Calculated properties

r²SCAN+D3(BJ)+SOC gives the neutral tantalum vacancy (V(Ta)) (site 1 of 2) in ZrTa₃C₄ [I4/mmm] (40-atom cell, chemical potentials of the pure elements) (remark: doubtful: it includes the strain energy of another functional's geometry) a defect formation energy of 4.97 eV.
LDA predicts that BiGaSe₃(001) [P2₁/m] (film thickness 20.0 Å) has an ionization potential of 4.38 eV.
mBEEF predicts that a neutral Mn-on-Rh antisite (next to 2 Ge and 6 Mn) in Mn2Rh3Ge [P-3m1] (36-atom cell) has a N(E) within ~0.4 eV of EF of 0.353 states/eV per atom, a near-EF spin polarization of 37.41 %, a M_tot per cell of 58.05 μB and a largest local magnetic moment (spin contribution) of 3.924 μB.
optPBE-vdW gives NbMo₂(001) [I4/mmm] (film thickness 9.5 Å) an electron work function of 4.11 eV.
SG4 gives a (001)-cut slab of LaIr₄Ge₆ (≈9-Å-thick layer with the outermost Ge substituted by Pb, indices in the ordered crystal's lattice basis) an electron work function of 3.93 eV.
rVV10 gives CaGa₂Al₂ [P4/nmm] a calculated VBM–CBM gap of 0.00 eV.
AM05 predicts that ZrTiTaGe2 [Cmmm] (remark: doubtful: it includes the strain energy of another functional's geometry) has an energy of mixing ΔE_mix (reference states: Ti₂TaGe₂ and Zr₂TaGe₂, both in space group P4/mbm) of 22.51 meV/atom.
HSEsol predicts that AmP(110) [Fm3̄m] (film thickness 11.9 Å) has a N(E) within ~0.2 eV of EF of 0.285 states/eV per atom, a near-EF spin polarization of 99.86 % and a largest local magnetic moment (spin contribution) of 5.965 μB.
r²SCAN+D3(BJ)-ATM predicts that the neutral bismuth vacancy (V(Bi)) in KBa₂BiO [P4/mmm] (40-atom cell, chemical potentials of the pure elements) has a defect formation energy of 3.95 eV.
r2SCAN predicts that the neutral rhodium vacancy (V(Rh)) (site 2 of 3) in Rh₅Pt₂ [I4/mmm] (supercell of 35 atoms) has a N(E) within ~0.4 eV of EF of 1.347 states/eV per atom.
HSE12 gives MgCd₃SeTe₃ [Amm2] a calculated max. energy gap near EF of 1.938 eV and a calculated HOMO-LUMO gap of 1.938 eV.
PBEsol gives SrGeN₂ [P2₁/c] an electron effective mass m* of 0.30 m_e.
WC predicts that Y₂TeSe(110) [P4mm] (film thickness 5.8 Å) (remark: doubtful: it includes the strain energy of another functional's geometry) has an E_surf of 0.41 J/m2.
r²SCAN+D3(BJ)+SOC gives a lanthanum-on-scandium substitution (La(Sc)) in Sc₃O [R3̄c] (sublattice concentration 1/24) a N(E) within ~0.4 eV of EF of 1.000 states/eV per atom.
PBEsol predicts that Cr12IrRh3 [Fm-3] has a formation enthalpy of 0.03 eV atom⁻¹.
r²SCAN+rVV10+SOC gives a cadmium-on-indium substitution (Cd(In)) in LiZrPdIn [F4̄3m] (sublattice concentration 1/8) an energy of substitution of 1.22 eV.
r²SCAN0 predicts that an iron-on-copper substitution (Fe(Cu)) in Cu₂ZnSiSe₄ [Pmn2₁] (sublattice concentration 1/8) has a calculated HOMO-LUMO gap of 1.919 eV, a M_tot per cell of 3 μB and a largest local magnetic moment (spin contribution) of 2.837 μB.
r2SCAN gives a selenium-on-magnesium substitution (Se(Mg)) in MgO [Fm3̄m] (sublattice concentration 1/27) a unit-cell parameter a of 4.243 Å, a mean dopant-site bond length (CN = 6) of 2.291 Å and a volume change per atom of 2.736 %.
r2SCAN gives a titanium-on-lanthanum substitution (Ti(La)) in NaLa₂FeO₆ [R3̄] (sublattice concentration 1/6) (remark: doubtful) a M_tot per cell of 8 μB and a largest local magnetic moment (spin contribution) of 2.433 μB.
HISS predicts that PuGe₃ [Pm3̄m] (remark: not the ground state; doubtful: the cells may be in different spin or electronic states, so their differences needn't come from the stated change) has a N(E) within ~0.4 eV of EF of 0.508 states/eV per atom, a near-EF spin polarization of 20.55 % and a largest local magnetic moment (spin contribution) of 4.666 μB.
BEEF-vdW predicts that Nb substituting for Ta (15-fold site) in Ta7Ni6 [R-3m] (1 in 28) (remark: doubtful: it includes the strain energy of another functional's geometry) has an energy of substitution of 0.08 eV.
r2SCAN gives a gallium-on-indium substitution (Ga(In)) in Hf₁₀In₃Sb₃ [P6̄2m] (sublattice concentration 1/6) a N(E) within ~0.4 eV of EF of 0.565 states/eV per atom.
r2SCAN predicts that Fe substituting for Co in CoGaGe [Pnma] (1 in 8) has an energy of substitution of 0.59 eV.
r2SCAN gives Cu₂CdSiSe₃Te(010) [Cm] (film thickness 12.3 Å) an E_surf of 0.49 J/m2.
SevenNet-0 (machine-learned potential) gives YSc2Pd3 [P4/mmm] a volume per atom of 19.5 A^3/atom.
LDA gives Ge substituting for Al in Sr4Al6O12S [I-43m] (1 in 12) (remark: doubtful: it includes the strain energy of another functional's geometry) an energy of substitution of 6.01 eV.
r2SCAN gives a germanium-on-silicon substitution (Ge(Si)) in WRu₃Si₂ [P4/mmm] (with 5.56% germanium) a unit-cell parameter a of 2.869 Å, a unit-cell edge length c of 9.568 Å, a mean dopant-site bond length (CN = 8) of 2.520 Å and a volume change per atom of 0.350 %.
optB88-vdW gives the neutral germanium vacancy (V(Ge)) (site 4 of 8) in Ge₂Si [Cm] (72-atom host supercell, Ge-rich regime) (remark: doubtful: it includes the strain energy of another functional's geometry) a defect formation energy of 1.68 eV.
AM05 gives a neutral native gallium interstitial (Gaᵢ) in Ga₃P₂As [P3m1] (48-atom cell, chemical potentials of the pure elements) (remark: doubtful: it includes the strain energy of another functional's geometry) a defect formation energy of 2.46 eV.
AM05 predicts that the neutral tantalum vacancy (V(Ta)) (site 3 of 5) in Ta₇NbC₈ [P2/m] (supercell of 32 atoms) has a N(E) within ~0.4 eV of EF of 0.300 states/eV per atom.
r2SCAN gives a neutral Ti vacancy (site 4 of 5) in Ti5NbC2N4 [P3m1] (48-atom cell, from the pure elements) (remark: doubtful: the cells may differ in a second way, such as a distortion that only some of them made, so their differences needn't come from the stated change) a defect formation energy of 3.65 eV.
bond-order (force field) predicts that CdZn₂Te₃ [Imm2] has a bulk modulus K of 49 GPa.